When a surface O atom (bonded to 2 Si, and to Al of the adsorbate; 0.4 Å below the adsorbate-free surface's top heavy atom) beside intact adsorbed AlMe3 on dried a-SiO<sub>2</sub> with strained, exposed Si atoms and 1.4 free OH groups per nm² (θ = 0.69 nm⁻²) is calculated with HSE06 ΔSCF on r2SCAN+rVV10 geometries (remark: its lab check passed, but had no case like this; one small patch, and a learned potential made the glass; the surface is metastable, as it has a lower form; partly dissociated, with a bond stretched by over 18%; at best metastable, as a reacted form is lower), the O 1s BE (vs. E<sub>vac</sub> of the adsorbate-free surface, one-point calibration to experiment) is 538.47 eV and the ΔBE(O 1s) vs. the substrate peak is 0.31 eV.